First-principles data

A surface Hf atom (bonded to 6 O, and to F of the adsorbate; 1.3 Å below the adsorbate-free surface's top heavy atom) beside reacted CF2 (split into CF (on Hf and O) and F (on Hf)) on bare m-HfO2(-111) surface (surface coverage 0.76 nm⁻²) was studied in r2SCAN+rVV10 (remark: other products may be lower), where its shortest bond length Hf-O equals 2.09 Å, its longest bond length Hf-O equals 2.30 Å and its bond length Hf-F (to the adsorbate) equals 1.94 Å.